Calculated properties

With PET-MAD-S 1.6 (machine-learned potential), we obtain for a tin substitutional on gallium in Hf2GaC (hafnium gallium carbide) (No. 160) (1 in 7) a substitution energy of -0.09 eV.
Calculations on neutral magnesium on the selenium site (6-fold site) in Ba3MgY3Se8 (barium magnesium yttrium selenide) (No. 166) (30-atom cell, from the pure elements) with r²SCAN yield a ΔE_f of 6.90 eV.
With HISS, we obtain for a (10-11) slab of PdAg3 intermetallic (No. 194) (10.1 Å film) a density of states within about 0.2 eV of the Fermi energy of 0.176 states/eV per atom.
Calculations on SnGe2Si4C3 (No. 8) with HSE12 yield a computed band gap of 0.00 eV.
Calculations on a (100) slab of Ca2CdAsBi (No. 36) (8.9 Å film) with r²SCAN yield a CBM depth below vacuum of 3.29 eV.
Calculations on a (110) slab of MoCoGa intermetallic (No. 107) (13.7 Å film) with r²SCAN yield a density of states within about 0.2 eV of the Fermi energy of 0.525 states/eV per atom, a spin polarization P close to the Fermi level of -2.92 % and a maximum local spin moment of 1.576 μ_B.
Calculations on NbNi8 intermetallic (No. 139) with r²SCAN (remark: doubtful) yield a Hill shear modulus of 92.48 GPa, an E_Hill of 243.7 GPa, an elastic modulus C11 of 366.5 GPa, an elastic modulus C12 of 111.7 GPa, an elastic modulus C13 of 186.5 GPa and an elastic modulus C33 of 298.7 GPa.
With SevenNet-l3i5 (machine-learned potential), we obtain for neutral selenium on the antimony site (site 3 of 4) in a sheet of Bi2Sb4SeTe8 (30-atom cell, from the pure elements) a ΔE_f of 0.74 eV.
With r²SCAN, we obtain for a bismuth substitutional on antimony (4-fold site) in LaCuPdSb2 (lanthanum copper palladium antimonide) (No. 67) (1 in 12) an a of 6.578 Å, a length of lattice vector b of 6.576 Å, a length of lattice vector c of 10.44 Å, a mean dopant-site bond length (CN = 4) of 2.769 Å and a relative change in volume per atom of 0.739 %.
Calculations on Co2LiGe (cobalt lithium germanide) (No. 123) with BEEF-vdW yield a density of states within about 0.4 eV of the Fermi energy of 0.805 states/eV per atom.
Calculations on Si substituting for O (next to 1 Mg and 2 Mo) in wolframite-type MgMoO4 (P2/c) (1 in 16) with HSE yield an a of 4.868 Å, a length of lattice vector b of 5.823 Å, a length of lattice vector c of 5.285 Å, a mean dopant-site bond length (CN = 3) of 1.639 Å and a relative change in volume per atom of 12.71 %.
With r²SCAN, we obtain for an aluminum substitutional on scandium (site 1 of 2) in YSc2N3 (yttrium scandium nitride) (No. 59) (1 in 8) a substitution energy of 2.69 eV.
With r²SCAN, we obtain for YBi3O4Se2 (No. 38) a V/N of 18.3 Å^3/atom.
With MS-PBEl, we obtain for Al4GaN3As2 (No. 1) an electron band mass of 0.31 mₑ.
With MACE-MPA-0 (machine-learned potential), we obtain for the (100) surface of CuBiO3 (Pnma) (6.6 Å film) a surface energy γ of 0.29 J/m^2.
With HISS, we obtain for a thin film exposing the (10-10) face of MnNi5 intermetallic (about 7 Å thick ({11-20} on the underlying hexagonal axes), with Co for the outermost Ni) a computed band gap of 0.00 eV.